{"compound": "fluorinated monoclinic HfO2(001) surface with 7.6 bridging F atoms per nm²", "system": "surface Hf atom (bonded to 4 O and 2 F, and to C of the adsorbate; 1.1 Å below the adsorbate-free surface's top heavy atom) beside intact adsorbed SiMe3(NHSiMe3), surface coverage 0.95 nm⁻²", "method": "HSE06 ΔSCF on r²SCAN+rVV10 geometries", "remark": "its lab check passed, but had no case like this; one of several forms of this termination; the surface is metastable, as it has a lower form; less sure, as electrons probably drifted into a level that the hole pulls down; less sure for a transition metal in a compound", "binding energy offset of the hafnium 4f7/2 photoemission peak from the substrate's own peak [eV]": 0.16}